First-principles data

With vdW-DF3-opt1, we obtain for O8PdPtTc2 [P-1] (remark: doubtful: it includes the strain energy of another functional's geometry) an energy of mixing from TcPdO4 and TcPtO4 in the P21/c structure of -2.399 meV/atom.